First-principles data

At the r2SCAN ΔSCF on r2SCAN+rVV10 geometries level, a C atom (bonded to H and 2 O) of intact adsorbed HCOOH on amorphous HfO2 with 6.7 F per nm² (coverage 0.84 per nm²) (remark: not checked against measurements; one small patch, and a learned potential made the glass; the surface is metastable, as it has a lower form; at best metastable, as a reacted form is lower; a bond of the surface opens; less sure, as electrons probably drifted into a level that the hole pulls down) shows a C 1s core-electron binding energy shift (ΔCEBE) from C attached to H and 2 O in gaseous HCOOH of -0.82 eV and a final-state relaxation contribution to the C 1s core-level binding-energy shift vs. gaseous HCOOH (C bonded to H and 2 O) of -2.46 eV. According to PBEsol ΔSCF on r2SCAN+rVV10 geometries, a C atom (in a molecule with no bond to the surface; bonded to 3 H and C) of intact adsorbed BuOH on α-cristobalite SiO2(101) slab terminated by 2.4 Me3SiO and 2.4 OH groups per nm² of surface (coverage 0.61 per nm²) (remark: not checked against measurements; one of several forms of this termination) has a core-level C 1s binding-energy shift (relative to C bonded to 3 H and C in gaseous BuOH) of -0.81 eV.